First-principles data

HSE predicts that a slab model of the (010) surface of MoPt₂Si₂Ge (about 9 Å thick (on the ordered crystal's own axes), with Ni for the outermost Si) has a vacuum work function of 4.64 eV. GGA-PBEsol predicts that neutral antisite In on the Al sublattice (site 2 of 3) in Sr₂Zn₃InAl₄ (P4̄m2, tetragonal) (30-atom cell) has an electronic density of states near the Fermi level (within about 0.4 eV) of 0.321 states/eV per atom.